Computed values

At the r2SCAN + Boltzmann transport level, C/NiSi₂(111), Si-terminated, CaF2-type substrate, one adsorbed C atom per cell (cut with its top layer 0.78 Å above the next (Ni) layer, 151 Å² surface cell) (remark: this method missed its lab check on pure metals) shows a diffusivity of surface scattering, 1 - p (0 if perfectly specular) of 0.595, a resistivity increase due to surface scattering times film thickness, per surface, for thick films of 18.03 μΩ cm nm, a defect cross-section for diffuse scattering of 15.0 Å² and an increase in ρt over the clean surface, normalized to 1 defect per nm² of 4.54 μΩ cm nm.
According to DFT (r2SCAN), a Ga atom (bonded to 4 O at 1.82 to 1.90 Å) (the higher in coupling of 2 such) in non-crystalline In–Ga–Zn oxide with [In]:[Ga]:[Zn] = 2:3:1 (defect-free, quenched sample 1) (remark: such values missed their lab check; a learned potential made the glass) has a ⁷¹Ga C_Q of 13.5 MHz and an electric-field-gradient (EFG) asymmetry η of 0.15.
At the DFT (LDA) level, a perovskite SrTiO₃/CaTiO₃ (111) superlattice (2 and 2 cation planes in turn, stress-free, space group P-1, pseudocubic axes a ≤ b ≤ c, single domain at 0 K and fixed strain) (remark: the same calculation in r2SCAN+rVV10 missed its lab check; functionals disagree over twofold along one direction; functionals disagree on whether it's polar; omits the quantum motion that keeps real SrTiO3 non-polar) shows a mean zero-frequency dielectric permittivity ε(0) of 284, an out-of-plane static dielectric constant of 325, a zero-frequency relative permittivity along a of 271, a static dielectric constant along b of 278 and a c-axis static dielectric constant of 303.
According to harmonic transition-state theory on r2SCAN+rVV10//rev-vdW-DF2, the Ru(101̄5) surface reaction H* + Al(CH₃)* → CH₄* + Al* (remark: the same calculation in rev-vdW-DF2 missed its lab check on barriers) has a log10 of the forward reaction rate per site in s⁻¹ at unit coverages and 200 °C of -2.5, a log10 of the forward reaction rate per site in s⁻¹ at unit coverages and 300 °C of 0.1, a log10 of the forward reaction rate per site in s⁻¹ at unit coverages and 400 °C of 2.0 and a log10(k_rev/s⁻¹) at 300 °C, per site at unit coverages of 2.2.
According to scalar-relativistic Hartree-Fock, an isolated pair of neutral V and Se atoms (lowest electronic state found, relative to the separate atoms) (remark: not checked against measurements) has a pair interaction energy at an interatomic distance of 0.25 Å of 8365.7 eV, a pair interaction energy at an interatomic distance of 0.3 Å of 5454.7 eV, a pair interaction energy at an interatomic distance of 0.35 Å of 3772.5 eV, a pair interaction energy at an interatomic distance of 0.4 Å of 2618.1 eV, a pair interaction energy at an interatomic distance of 0.45 Å of 1821.6 eV and a pair interaction energy at an interatomic distance of 0.5 Å of 1305.6 eV.
According to optB88-vdW//rev-vdW-DF2, atomic H adsorbed on Ni/Si-terminated NiSi(111) precovered with 1.9 acac per nm² (1.54 nm² cell, acac: acetylacetonate) (remark: the same calculation in rev-vdW-DF2 missed its lab check on clean surfaces; the clean surface's cell may differ in width) has an adsorption energy penalty vs. the clean surface (positive = weaker binding) of 0.03 eV.
At the DFT (r2SCAN) level, an In atom (neighbours O at 2.08, 2.09, 2.23, 2.28, 2.30 and 2.38 Å; nearest metal In at 3.03 Å; 4.56 Å from the defect) at an O vacancy (charge +1; the missing O was bonded to 2 In and 1 Ga; nearest metals Ga at 1.9 Å, In at 2.7 Å, Ga at 3.0 Å, Ga at 3.2 Å and In at 3.2 Å) in a-InGaO (In:Ga = 1:2) (remark: not checked against measurements; a learned potential made the glass; it may ionize in a larger cell; this method's Ga and In couplings were 30 to 70% too small in two measured radicals; the isotropic part lacks core polarization; this form is never the stable one in HSE06) shows an isotropic part of the ¹¹⁵In hyperfine tensor of 91.6 MHz, a principal ¹¹⁵In hyperfine coupling constant of least magnitude of 90.8 MHz, a principal hyperfine parameter Aii of ¹¹⁵In (second largest in magnitude) of 91.2 MHz and a largest-magnitude principal value of the ¹¹⁵In hyperfine tensor of 92.8 MHz.
According to rev-vdW-DF2//r2SCAN+rVV10, the reaction H* + H* → H2(g) (recombinative desorption) at neighbouring atoms of two dimers in one row (Ge-H and Ge-H) on H-covered Ge(001)-2×1, strained by +1.5% in its plane (2.64 nm² cell) (remark: r2SCAN+rVV10 missed its lab check on barriers) has an activation energy of 1.38 eV and an Eb,rev referenced to the adsorbed products of 0.08 eV.